| compound | space group | system | theory | density of states N(E) averaged over approximately E<sub>F</sub> ± 0.4 eV [states/eV per atom] |
|---|---|---|---|---|
| NbWS<sub>3</sub>Se | P3m1, No. 156 | substitutional As on the Se site, 11.1% As | GFN1-xTB (tight binding) | 0.629 |